aurous chloride [Ibam] by r2SCAN+rVV10 => total magnetic moment per atom 0.00 μB/atom
Ag2KS4Ta [I-42m] by DFT (r2SCAN) => total magnetic moment per atom 0.00 μB/atom
CuF6MnRb2 [I4/mmm] by r2SCAN+U => total magnetic moment per atom 0.60 μB/atom
Cr2NiSe4 [C2/m] by DFT (r2SCAN) => total magnetic moment per atom 0.00 μB/atom
LiIO4 [P2/c] by DFT (r2SCAN) => total magnetic moment per atom 0.00 μB/atom
O4Pb2Rb [P2/m] by DFT (r2SCAN) => total magnetic moment per atom 0.00 μB/atom
lithium hexafluoroaurate [R-3] by DFT (r2SCAN) => total magnetic moment per atom 0.00 μB/atom
AgAuF8K2 [Fmmm] by DFT (r2SCAN) => total magnetic moment per atom 0.00 μB/atom
RbBrF6 [R-3m] by DFT (r2SCAN) => total magnetic moment per atom 0.00 μB/atom
B4CoHf2W [Immm] by DFT-PBE => total magnetic moment per atom 0.00 μB/atom
monogermane [C2/c] by r2SCAN+rVV10 => total magnetic moment per atom 0.00 μB/atom
AsCsK2 [Fm-3m] by r2SCAN+rVV10 => total magnetic moment per atom 0.00 μB/atom
Cl4LiTl3 [I-43m] by r2SCAN+rVV10 => total magnetic moment per atom 0.00 μB/atom
CaF11KZr2 [Immm] by DFT (r2SCAN) => total magnetic moment per atom 0.00 μB/atom
CoDy2O6Tc [P2_1/m] by DFT (r2SCAN) (remark: 4f moments left out) => total magnetic moment per atom 0.00 μB/atom
HfS2Se4Zr2 [P-3m1] by r2SCAN+rVV10 => total magnetic moment per atom 0.00 μB/atom
CuFe3O6 [C2] by DFT (r2SCAN) => total magnetic moment per atom 0.10 μB/atom
Ca3GaNi5 [I2_12_12_1] by DFT (r2SCAN) => total magnetic moment per atom 0.00 μB/atom
LuAuSe2 [C2/m] by r2SCAN+rVV10 => total magnetic moment per atom 0.00 μB/atom
double perovskite AgBr6CrCs2 by r2SCAN+U => total magnetic moment per atom 0.00 μB/atom
KScSnS4 [P21/m] by DFT-PBE => total magnetic moment per atom 0.00 μB/atom
Nb2Fe3Ga [P63/mmc] by DFT (r2SCAN) => total magnetic moment per atom 0.00 μB/atom
CsSnF3 [P213] by r2SCAN+rVV10 => total magnetic moment per atom 0.00 μB/atom
KO4Os [I4_1/a] by DFT (r2SCAN) => total magnetic moment per atom 0.00 μB/atom